Within r2SCAN+rVV10, Nb₅S₄ in I4/m is found to have a theoretical density of 6.39 g/cm³, an energy relative to competing phases of 6 meV atom⁻¹, a cohesive energy per atom of 6.17 eV atom⁻¹ and a N(E_F) of 0.51 per eV per atom. Within DFT-r2SCAN, MoN₃₆W₁₈Zn₁₇ in P-3m1 is found to have a theoretical density of 11.71 g/cm³, an energy relative to competing phases of 67 meV atom⁻¹, a cohesive energy per atom of 5.20 eV atom⁻¹ and a N(E_F) of 0.09 per eV per atom. Cl₆Cu₂Zr in P1 was studied in r2SCAN+D4, where its theoretical density equals 3.43 g/cm³ and its energy relative to competing phases equals 10 meV atom⁻¹. Within DFT-r2SCAN, AsIrTe in P2₁3 is found to have a theoretical density of 10.99 g/cm³, an energy relative to competing phases of -55 meV atom⁻¹ and a cohesive energy per atom of 4.58 eV atom⁻¹. In the lab, AsIrTe (pyrite-type derivative) shows a density of 11.19 g/cm³ (298 K, X-ray density). CNb₂₄Si₄₈ in C222 (no spin) was studied in DFT-r2SCAN, where its theoretical density equals 5.67 g/cm³, its cohesive energy per atom equals 5.78 eV atom⁻¹ and its N(E_F) equals 0.35 per eV per atom. Within r2SCAN+rVV10, Mg₃Se₄Zn in Pmn2₁ is found to have a theoretical density of 3.75 g/cm³, an energy relative to competing phases of 25 meV atom⁻¹ and a cohesive energy per atom of 3.53 eV atom⁻¹. ClGeI₂ in C2/m was studied in r2SCAN+rVV10, where its theoretical density equals 3.90 g/cm³, its energy relative to competing phases equals 21 meV atom⁻¹ and its cohesive energy per atom equals 2.62 eV atom⁻¹. Within r2SCAN+rVV10, Cd₄MgS₅ in I-4m2 is found to have a theoretical density of 4.30 g/cm³, an energy relative to competing phases of 14 meV atom⁻¹ and a cohesive energy per atom of 3.21 eV atom⁻¹.